Relaxed structures from a DFT study of the recoil ejection of C from the surface of 4H-SiC(0001), with one H on each top Si atom

They can include metastable forms, forms that only their symmetry keeps from distorting, and reference structures, such as a clean host or a free molecule. Many lattices were held, and may come from another functional. Learned potentials proposed many of the starting structures, and made any amorphous part.

A slab (48 C, 24 H and 48 Si atoms), relaxed in r2SCAN with the first 36 atoms held:
120
Lattice="10.6518 0 0 -5.3259 9.2248 0 0 0 24.8" pbc="T T F"
H 0 0 2
H 5.326 0 2
H 2.663 1.537 2
H 7.989 1.537 2
H 0 3.075 2
H 5.326 3.075 2
H -2.663 4.612 2
H 2.663 4.612 2
H 0 6.15 2
H 5.326 6.15 2
H -2.663 7.687 2
H 2.663 7.687 2
C 0 0 3.098
C 5.326 0 3.098
C 2.663 1.537 3.098
C 7.989 1.537 3.098
C 0 3.075 3.098
C 5.326 3.075 3.098
C -2.663 4.612 3.098
C 2.663 4.612 3.098
C 0 6.15 3.098
C 5.326 6.15 3.098
C -2.663 7.687 3.098
C 2.663 7.687 3.098
Si 3.551 0 3.729
Si 8.877 0 3.729
Si 0.888 1.537 3.729
Si 6.213 1.537 3.729
Si -1.775 3.075 3.729
Si 3.551 3.075 3.729
Si 0.888 4.612 3.729
Si 6.213 4.612 3.729
Si -1.775 6.15 3.729
Si 3.551 6.15 3.729
Si -4.438 7.687 3.729
Si 0.888 7.687 3.729
C 3.551 0 5.618
C 8.877 0 5.618
C 0.888 1.537 5.618
C 6.214 1.537 5.618
C -1.775 3.075 5.618
C 3.551 3.075 5.618
C 0.888 4.612 5.618
C 6.214 4.612 5.618
C -1.775 6.15 5.618
C 3.551 6.15 5.618
C -4.438 7.687 5.618
C 0.888 7.687 5.618
Si 0 0 6.244
Si 5.326 0 6.244
Si 2.663 1.537 6.244
Si 7.989 1.537 6.244
Si 0 3.075 6.244
Si 5.326 3.075 6.244
Si -2.663 4.612 6.244
Si 2.663 4.612 6.244
Si 0 6.15 6.244
Si 5.326 6.15 6.244
Si -2.663 7.687 6.244
Si 2.663 7.687 6.244
C 0.001 0 8.13
C 5.327 0 8.13
C 2.664 1.537 8.13
C 7.99 1.537 8.13
C 0.001 3.075 8.13
C 5.327 3.075 8.13
C -2.662 4.612 8.13
C 2.664 4.612 8.13
C 0.001 6.15 8.13
C 5.327 6.15 8.13
C -2.662 7.687 8.13
C 2.664 7.687 8.13
Si 1.776 0 8.763
Si 7.102 0 8.763
Si -0.887 1.537 8.763
Si 4.439 1.537 8.763
Si 1.776 3.075 8.763
Si 7.102 3.075 8.763
Si -0.887 4.612 8.763
Si 4.439 4.612 8.763
Si -3.55 6.15 8.763
Si 1.776 6.15 8.763
Si -0.887 7.687 8.763
Si 4.439 7.687 8.763
C 1.776 0 10.658
C 7.102 0 10.658
C -0.887 1.537 10.658
C 4.439 1.537 10.658
C 1.776 3.075 10.658
C 7.102 3.075 10.658
C -0.887 4.612 10.658
C 4.439 4.612 10.658
C -3.55 6.15 10.658
C 1.776 6.15 10.658
C -0.887 7.687 10.658
C 4.439 7.687 10.658
Si 0.001 0 11.272
Si 5.327 0 11.272
Si 2.664 1.537 11.272
Si 7.99 1.537 11.272
Si 0.001 3.075 11.272
Si 5.327 3.075 11.272
Si -2.662 4.612 11.272
Si 2.664 4.612 11.272
Si 0.001 6.15 11.272
Si 5.327 6.15 11.272
Si -2.662 7.687 11.272
Si 2.664 7.687 11.272
H 0.001 0 12.761
H 5.327 -0.001 12.761
H 2.664 1.537 12.761
H 7.99 1.537 12.761
H 0.001 3.075 12.761
H 5.327 3.074 12.761
H -2.662 4.612 12.761
H 2.663 4.612 12.761
H 0.001 6.15 12.761
H 5.327 6.149 12.761
H -2.662 7.687 12.761
H 2.663 7.687 12.761

A slab (48 C, 24 H and 48 Si atoms), relaxed in PBEsol with the first 36 atoms held:
120
Lattice="10.6518 0 0 -5.3259 9.2248 0 0 0 24.8" pbc="T T F"
H 0 0 2
H 5.326 0 2
H 2.663 1.537 2
H 7.989 1.537 2
H 0 3.075 2
H 5.326 3.075 2
H -2.663 4.612 2
H 2.663 4.612 2
H 0 6.15 2
H 5.326 6.15 2
H -2.663 7.687 2
H 2.663 7.687 2
C 0 0 3.098
C 5.326 0 3.098
C 2.663 1.537 3.098
C 7.989 1.537 3.098
C 0 3.075 3.098
C 5.326 3.075 3.098
C -2.663 4.612 3.098
C 2.663 4.612 3.098
C 0 6.15 3.098
C 5.326 6.15 3.098
C -2.663 7.687 3.098
C 2.663 7.687 3.098
Si 3.551 0 3.729
Si 8.877 0 3.729
Si 0.888 1.537 3.729
Si 6.213 1.537 3.729
Si -1.775 3.075 3.729
Si 3.551 3.075 3.729
Si 0.888 4.612 3.729
Si 6.213 4.612 3.729
Si -1.775 6.15 3.729
Si 3.551 6.15 3.729
Si -4.438 7.687 3.729
Si 0.888 7.687 3.729
C 3.551 0 5.618
C 8.877 0 5.618
C 0.888 1.537 5.618
C 6.214 1.537 5.618
C -1.775 3.075 5.618
C 3.551 3.075 5.618
C 0.888 4.612 5.618
C 6.214 4.612 5.618
C -1.775 6.15 5.618
C 3.551 6.15 5.618
C -4.438 7.687 5.618
C 0.888 7.687 5.618
Si 0 0 6.245
Si 5.326 0 6.245
Si 2.663 1.537 6.245
Si 7.989 1.537 6.245
Si 0 3.075 6.245
Si 5.326 3.075 6.245
Si -2.663 4.612 6.245
Si 2.663 4.612 6.245
Si 0 6.15 6.245
Si 5.326 6.15 6.245
Si -2.663 7.687 6.245
Si 2.663 7.687 6.245
C 0.001 0 8.13
C 5.327 0 8.13
C 2.664 1.537 8.13
C 7.99 1.537 8.13
C 0.001 3.075 8.13
C 5.327 3.075 8.13
C -2.662 4.612 8.13
C 2.664 4.612 8.13
C 0.001 6.15 8.13
C 5.327 6.15 8.13
C -2.662 7.687 8.13
C 2.664 7.687 8.13
Si 1.776 0 8.763
Si 7.102 0 8.763
Si -0.887 1.537 8.762
Si 4.439 1.537 8.763
Si 1.776 3.075 8.762
Si 7.102 3.075 8.763
Si -0.887 4.612 8.762
Si 4.439 4.612 8.763
Si -3.55 6.15 8.763
Si 1.776 6.15 8.762
Si -0.887 7.687 8.763
Si 4.439 7.687 8.763
C 1.776 0 10.655
C 7.102 0 10.654
C -0.887 1.537 10.654
C 4.439 1.537 10.655
C 1.776 3.075 10.654
C 7.102 3.075 10.655
C -0.887 4.612 10.654
C 4.439 4.612 10.655
C -3.55 6.15 10.655
C 1.776 6.15 10.654
C -0.887 7.687 10.654
C 4.439 7.687 10.655
Si 0.001 0 11.268
Si 5.327 0 11.268
Si 2.664 1.537 11.268
Si 7.99 1.537 11.268
Si 0.001 3.075 11.268
Si 5.327 3.075 11.268
Si -2.662 4.612 11.268
Si 2.664 4.612 11.268
Si 0.001 6.15 11.268
Si 5.327 6.15 11.268
Si -2.662 7.687 11.268
Si 2.664 7.687 11.268
H 0.001 0 12.771
H 5.327 -0.001 12.771
H 2.664 1.537 12.771
H 7.99 1.537 12.771
H 0.001 3.075 12.771
H 5.327 3.074 12.771
H -2.662 4.612 12.771
H 2.663 4.612 12.771
H 0.001 6.15 12.771
H 5.327 6.149 12.771
H -2.662 7.687 12.771
H 2.663 7.687 12.771

A slab (48 C, 24 H and 48 Si atoms), relaxed in RPBE with the first 36 atoms held:
120
Lattice="10.6518 0 0 -5.3259 9.2248 0 0 0 24.8" pbc="T T F"
H 0 0 2
H 5.326 0 2
H 2.663 1.537 2
H 7.989 1.537 2
H 0 3.075 2
H 5.326 3.075 2
H -2.663 4.612 2
H 2.663 4.612 2
H 0 6.15 2
H 5.326 6.15 2
H -2.663 7.687 2
H 2.663 7.687 2
C 0 0 3.098
C 5.326 0 3.098
C 2.663 1.537 3.098
C 7.989 1.537 3.098
C 0 3.075 3.098
C 5.326 3.075 3.098
C -2.663 4.612 3.098
C 2.663 4.612 3.098
C 0 6.15 3.098
C 5.326 6.15 3.098
C -2.663 7.687 3.098
C 2.663 7.687 3.098
Si 3.551 0 3.729
Si 8.877 0 3.729
Si 0.888 1.537 3.729
Si 6.213 1.537 3.729
Si -1.775 3.075 3.729
Si 3.551 3.075 3.729
Si 0.888 4.612 3.729
Si 6.213 4.612 3.729
Si -1.775 6.15 3.729
Si 3.551 6.15 3.729
Si -4.438 7.687 3.729
Si 0.888 7.687 3.729
C 3.551 0 5.633
C 8.877 0 5.633
C 0.888 1.537 5.633
C 6.214 1.537 5.633
C -1.775 3.075 5.633
C 3.551 3.075 5.633
C 0.888 4.612 5.633
C 6.214 4.612 5.633
C -1.775 6.15 5.633
C 3.551 6.15 5.633
C -4.438 7.687 5.633
C 0.888 7.687 5.633
Si 0 0 6.272
Si 5.326 0 6.272
Si 2.663 1.537 6.272
Si 7.989 1.537 6.272
Si 0 3.075 6.272
Si 5.326 3.075 6.272
Si -2.663 4.612 6.272
Si 2.663 4.612 6.272
Si 0 6.15 6.272
Si 5.326 6.15 6.272
Si -2.663 7.687 6.272
Si 2.663 7.687 6.272
C 0 0 8.176
C 5.326 0 8.176
C 2.663 1.537 8.176
C 7.989 1.537 8.176
C 0 3.075 8.176
C 5.326 3.075 8.176
C -2.663 4.612 8.176
C 2.663 4.612 8.176
C 0 6.15 8.176
C 5.326 6.15 8.176
C -2.663 7.687 8.176
C 2.663 7.687 8.176
Si 1.776 0 8.823
Si 7.101 0 8.823
Si -0.887 1.537 8.823
Si 4.438 1.537 8.823
Si 1.776 3.075 8.823
Si 7.101 3.075 8.823
Si -0.887 4.612 8.823
Si 4.438 4.612 8.823
Si -3.55 6.15 8.823
Si 1.776 6.15 8.823
Si -0.887 7.687 8.823
Si 4.438 7.687 8.823
C 1.776 0 10.737
C 7.102 0 10.737
C -0.887 1.537 10.737
C 4.439 1.537 10.737
C 1.776 3.075 10.737
C 7.102 3.075 10.737
C -0.887 4.612 10.737
C 4.439 4.612 10.737
C -3.55 6.15 10.737
C 1.776 6.15 10.737
C -0.887 7.687 10.737
C 4.439 7.687 10.737
Si 0 0 11.363
Si 5.326 0 11.363
Si 2.663 1.537 11.363
Si 7.989 1.537 11.363
Si 0 3.075 11.363
Si 5.326 3.075 11.363
Si -2.663 4.612 11.363
Si 2.663 4.612 11.363
Si 0 6.15 11.363
Si 5.326 6.15 11.363
Si -2.663 7.687 11.363
Si 2.663 7.687 11.363
H 0.001 0 12.862
H 5.327 0 12.862
H 2.664 1.537 12.862
H 7.99 1.537 12.862
H 0.001 3.075 12.863
H 5.327 3.075 12.862
H -2.662 4.612 12.862
H 2.664 4.612 12.863
H 0.001 6.15 12.862
H 5.327 6.15 12.862
H -2.662 7.687 12.862
H 2.664 7.687 12.862
